Calculated properties

a 4-atom Pt cluster on bare TiN(100) (lowest flat-lying form) was studied in r2SCAN+rVV10, where its min. d(Pt–Pt), intracluster equals 2.54 angstrom, its minimum distance to surface N atoms equals 2.07 angstrom, its net atomic charge summed over the cluster, Bader method equals -1.96 e, its net Hirshfeld spin moment of the cluster equals 0.0 μB and its cluster–support adhesion energy, E$_{adh}$ (gas-phase cluster fixed in the adsorbed geometry as reference, positive for binding) equals 10.32 eV.